We ran HSE06 on r2SCAN geometries on a Ga atom (neighbours O at 1.80, 1.86 and 1.94 Å; H at 1.55 Å; nearest metal Ga at 2.84 Å; 1.55 Å from the defect) at interstitial H (charge -1; as H on metal; nearest metals Ga at 1.5 Å, Zn at 2.1 Å, Ga at 2.5 Å, Ga at 2.8 Å and Ga at 2.9 Å) in a-GaZnO (Ga:Zn = 5:1) (remark: such values missed their lab check; a learned potential made the glass; usually not the lowest form at this charge) and found that its gallium-71 quadrupolar coupling C_Q is 26.9 MHz and its η (EFG) is 0.36.
We ran DFT (r2SCAN) on a Ga atom (bonded to 5 O at 1.81 to 2.35 Å) in amorphous multicomponent oxide with In, Ga and Zn cations in a mole ratio of 1:3:2 (undefected host, quenched structure no. 6) (remark: such values missed their lab check; a learned potential made the glass; the sign means little, as η is near 1) and found that its gallium-71 quadrupolar coupling C_Q is -19.2 MHz and its η (EFG) is 0.96.
When a Ga atom (bonded to 4 O; to 5 O without the defect; 3.47 Å from the defect) at an O vacancy (charge +2; the missing O was bonded to 3 Ga; nearest metals Ga at 1.9 Å, Ga at 1.9 Å, Ga at 2.0 Å, Ga at 3.1 Å and Ga at 3.2 Å) in amorphous Ga2O3 is calculated with HSE06 on r2SCAN geometries (remark: such values missed their lab check; a learned potential made the glass), the gallium-71 quadrupolar coupling C_Q is 27.2 MHz.
When a Ga atom (bonded to 4 O; 3.66 Å from the defect) at an O vacancy holding one H (charge -1; as H on metal; the missing O was bonded to 2 Ga and 1 Zn; nearest metals Ga at 1.8 Å, Ga at 1.9 Å, Ga at 3.1 Å, Ga at 3.1 Å and Zn at 3.3 Å) in a-GaZnO (Ga:Zn = 2:1) is calculated with HSE06 on r2SCAN geometries (remark: such values missed their lab check; a learned potential made the glass; metals trap two of the electrons), the gallium-71 quadrupolar coupling C_Q is -15.1 MHz.
When a Ga atom (bonded to 5 O; 2.73 Å from the defect) at interstitial H (charge -1; as a hydroxyl; nearest metals Ga at 2.3 Å, Ga at 2.7 Å, Ga at 2.7 Å, Ga at 2.7 Å and In at 2.8 Å) in a-InGaO (In:Ga = 1:5) is calculated with DFT (r2SCAN) (remark: such values missed their lab check; a learned potential made the glass; metals trap two of the electrons, and in HSE06 such forms are almost never as stable as charge +1; includes a lasting rearrangement of the glass), the gallium-71 quadrupolar coupling C_Q is -13.3 MHz and the η (EFG) is 0.78.
We ran LAK on r2SCAN geometries on a Ga atom (neighbours O at 1.88, 1.91, 1.91 and 2.00 Å; H at 1.69 Å; nearest metal Zn at 2.91 Å; 1.69 Å from the defect) at interstitial H (charge -1; as H on metal; nearest metals Ga at 1.7 Å, In at 2.1 Å, In at 2.1 Å, In at 2.9 Å and Ga at 3.2 Å) in amorphous multicomponent oxide with In, Ga and Zn cations in a mole ratio of 3:2:1 (remark: such values missed their lab check; a learned potential made the glass; usually not the lowest form at this charge) and found that its gallium-71 quadrupolar coupling C_Q is -16.9 MHz and its η (EFG) is 0.39.
We ran HSE06 on r2SCAN geometries on a Ga atom (bonded to 5 O at 1.86 to 2.04 Å) in a-InGaO (In:Ga = 3:1) (undefected host, quenched structure no. 5) (remark: such values missed their lab check; a learned potential made the glass) and found that its gallium-71 quadrupolar coupling C_Q is 8.1 MHz.
We ran HSE06 on r2SCAN geometries on a Ga atom (bonded to 4 O at 1.82 to 1.88 Å) (the higher in coupling of 2 such) in amorphous Ga-Zn oxide (Ga:Zn = 1:1) (defect-free, quenched sample 3) (remark: such values missed their lab check; a learned potential made the glass) and found that its gallium-71 quadrupolar coupling C_Q is 14.2 MHz.
When a Ga atom (bonded to 4 O; to 5 O without the defect; 2.03 Å from the defect) at an O vacancy (charge +2; the missing O was bonded to 2 In and 2 Ga; nearest metals Ga at 2.0 Å, Ga at 2.1 Å, In at 2.4 Å, In at 2.5 Å and Ga at 3.2 Å) in a-InGaO (In:Ga = 1:1) is calculated with HSE06 on r2SCAN geometries (remark: such values missed their lab check; a learned potential made the glass), the gallium-71 quadrupolar coupling C_Q is -20.4 MHz.
When a Ga atom (bonded to 5 O; 3.90 Å from the defect) at an O vacancy (charge 0; the missing O was bonded to 2 In and 1 Ga; nearest metals Ga at 1.6 Å, In at 1.7 Å, In at 2.7 Å, In at 2.9 Å and Ga at 3.4 Å) in a-InGaO (In:Ga = 1:2) is calculated with DFT (r2SCAN) (remark: such values missed their lab check; a learned potential made the glass), the gallium-71 quadrupolar coupling C_Q is 19.2 MHz and the η (EFG) is 0.29.
When a Ga atom (bonded to 4 O; 3.88 Å from the defect) at an O vacancy (charge +2; the missing O was bonded to 2 In and 2 Zn; nearest metals In at 2.4 Å, In at 2.4 Å, Zn at 2.6 Å, Zn at 3.4 Å and Zn at 3.5 Å) in amorphous In-Ga-Zn oxide (In:Ga:Zn = 2:1:3) is calculated with DFT (r2SCAN) (remark: such values missed their lab check; a learned potential made the glass; the sign means little, as η is near 1), the gallium-71 quadrupolar coupling C_Q is -14.2 MHz and the η (EFG) is 0.90.
When a Ga atom (bonded to 5 O; 3.37 Å from the defect) at interstitial H (charge -1; as H on metal; nearest metals Zn at 1.8 Å, In at 1.8 Å, Zn at 3.2 Å, Ga at 3.4 Å and Ga at 3.7 Å) in amorphous multicomponent oxide with In, Ga and Zn cations in a mole ratio of 4:1:1 is calculated with LAK on r2SCAN geometries (remark: such values missed their lab check; a learned potential made the glass; usually not the lowest form at this charge; includes a lasting rearrangement of the glass), the gallium-71 quadrupolar coupling C_Q is -20.8 MHz.
When a Ga atom (with a share of the trapped electrons; neighbours O at 1.92, 1.92 and 1.99 Å; nearest metal Zn at 2.44 Å; 1.73 Å from the defect) at an O vacancy holding one H (charge -1; as H on metal; the missing O was bonded to 2 In and 1 Ga; nearest metals Zn at 1.6 Å, Ga at 1.7 Å, In at 2.3 Å, In at 2.5 Å and In at 3.7 Å) in amorphous multicomponent oxide with In, Ga and Zn cations in a mole ratio of 1:2:1 is calculated with LAK on r2SCAN geometries (remark: such values missed their lab check; a learned potential made the glass; metals trap two of the electrons, and in HSE06 such forms are almost never as stable as charge +1), the gallium-71 quadrupolar coupling C_Q is -27.9 MHz and the η (EFG) is 0.68.
When a Ga atom (bonded to 4 O; 3.98 Å from the defect) at interstitial H (charge -1; as a hydroxyl; nearest metals Zn at 2.5 Å, In at 2.6 Å, In at 2.7 Å, In at 2.7 Å and In at 2.7 Å) in a-InGaZnO4 (cooling rate 3 K/ps) is calculated with HSE06 on r2SCAN geometries (remark: such values missed their lab check; a learned potential made the glass; metals trap two of the electrons, and in HSE06 such forms are almost never as stable as charge +1; includes a lasting rearrangement of the glass), the gallium-71 quadrupolar coupling C_Q is 9.1 MHz.
When a Ga atom (bonded to 4 O at 1.82 to 1.86 Å) (the lower in coupling of 2 such) in a-GaZnO (Ga:Zn = 1:2) (undefected host, quenched structure no. 3) is calculated with HSE06 on r2SCAN geometries (remark: such values missed their lab check; a learned potential made the glass), the gallium-71 quadrupolar coupling C_Q is -8.5 MHz.
When a Ga atom (bonded to 4 O; 2.36 Å from the defect) at interstitial H (charge -1; as a hydroxyl; nearest metals Ga at 2.4 Å, Zn at 2.5 Å, In at 2.6 Å, In at 2.8 Å and In at 2.9 Å) in amorphous multicomponent oxide with In, Ga and Zn cations in a mole ratio of 3:1:1 is calculated with LAK on r2SCAN geometries (remark: such values missed their lab check; a learned potential made the glass; it may ionize in a larger cell; metals trap two of the electrons, and in HSE06 such forms are almost never as stable as charge +1; includes a lasting rearrangement of the glass), the gallium-71 quadrupolar coupling C_Q is 25.4 MHz.
We ran HSE06 on r2SCAN geometries on a Ga atom (bonded to 4 O; to 5 O without the defect; 3.11 Å from the defect) at an O vacancy holding two H (charge +2; as one H on metal and a hydroxyl; the missing O was bonded to 3 In and 1 Zn; nearest metals In at 2.2 Å, In at 2.4 Å, Zn at 2.5 Å, In at 3.1 Å and In at 3.2 Å) in amorphous In-Ga-Zn oxide (In:Ga:Zn = 1:3:6) (remark: such values missed their lab check; a learned potential made the glass) and found that its gallium-71 quadrupolar coupling C_Q is -20.3 MHz.